{"compound": "Ge", "system": "F–In defect pair (F_i–In_Ge), energetically preferred configuration in each charge state", "method": "HSE06", "remark": "the pair may not be bound; it may have changed its form", "transition level above the valence band top at +1% strain under uniaxial stress along [110] in the most favourable orientation (0/-2) [eV]": 0.568}